PET-OMat-S (machine-learned potential) predicts that hexagonal LaCu2 (P6/mmm) has a formation energy from the elements of -0.23 eV/atom.
rev-vdW-DF2 predicts that monoclinic SnTiMoS6 (Cm) has a DOS near EF (about ±0.2 eV) of 0.468 states/eV per atom.
PET-OMat-S+D3(BJ) (machine-learned potential) gives Sc2AlN3 (I4/mmm) (+1.2% biaxial strain in the (110) plane) a strain energy Es of 4.209 meV/atom and an average in-plane stress (tensile positive) of 5.244 GPa.
PBE predicts that DyPtBi (F-43m) (-0.75% biaxial strain in the (001) plane) has a magnetization M of 1.61 μB per atom.
r²SCAN gives monoclinic Na3BN2 (P21/c) an average electron effective mass of 0.46 mₑ.
PBEsol predicts that hexagonal NbRu4MoC6 (P-6m2) (+4.5% uniaxial strain along [0001], other dimensions held) has a theoretical band gap of 0.00 eV.
PBEsol predicts that orthorhombic Fe2PtNi (Pmmm) has a lowest zone-centre optic mode frequency (negative when imaginary) of 120.5 cm-1.
PW91 predicts that orthorhombic ZrNbSi2 (Pmmm) has a DOS near EF (about ±0.2 eV) of 0.579 states/eV per atom and a mean carrier speed at the Fermi energy of 5.127 10⁵ m/s.